DD-RSH-CAM predicts that the Pt_{Ca} defect in cubic CaF₂ in Fm-3m (remark: this charge state isn't settled) has a nearest-neighbour Pt–F distance, charge state +4 of 1.91 Å, a platinum displacement from the lattice site in the +4 charge state of 0.00 Å, a nearest-neighbour Pt–F distance, charge state +2 of 1.90 Å, a platinum displacement from the lattice site in the +2 charge state of 0.00 Å, a nearest-neighbour Pt–F distance, charge state +1 of 1.95 Å and a platinum displacement from the lattice site in the +1 charge state of 0.00 Å.